DFT results

Mg4AlTaO8 in F-43m, No. 216
functional: r2SCAN
lattice constant a: 8.362 Å